DFT results

At the r2SCAN level, La3Ta2N6 [I4/mmm] shows a net magnetization of 0.00 μ_B/atom.
According to HSE06, Sr₂ZnP₂ [Pmmn] has a net magnetization of 0.00 μ_B/atom.
According to r2SCAN, CdZrO3 [R3c] has a net magnetization of 0.00 μ_B/atom.
At the r2SCAN level, KTiSbO₅ [Cc] shows a net magnetization of 0.00 μ_B/atom.
According to r²SCAN+rVV10, Ba₂NH [R3̄m] has a net magnetization of 0.00 μ_B/atom.
According to r²SCAN+rVV10, GeCl4 [I-43m] has a net magnetization of 0.00 μ_B/atom.
At the r2SCAN level, Os₂B₃ [P6₃/mmc] shows a net magnetization of 0.00 μ_B/atom.
According to r²SCAN+rVV10, CuIn5S8 [F-43m] has a net magnetization of 0.00 μ_B/atom.
According to r²SCAN+U, BaCoSi₂O₆ [Pmmm] has a net magnetization of 0.00 μ_B/atom.
At the r2SCAN level, TiPtSi [Pnma] shows a net magnetization of 0.00 μ_B/atom.
According to r2SCAN, HoZrO₃ [Pnma] (remark: 4f moments left out) has a net magnetization of 0.00 μ_B/atom.
At the r²SCAN+rVV10 level, Zn₂GaTe₂Cl₃ [C2] shows a net magnetization of 0.00 μ_B/atom.
At the r2SCAN level, Ag₂HgZn [P4/mmm] shows a net magnetization of 0.00 μ_B/atom.
According to HSE06, Ba2B3S6Br [P-6] has a net magnetization of 0.00 μ_B/atom.
At the r2SCAN level, LiRhAs [Pnma] shows a net magnetization of 0.00 μ_B/atom.
At the r2SCAN level, Hf₄Al₃ [P6/mmm] shows a net magnetization of 0.00 μ_B/atom.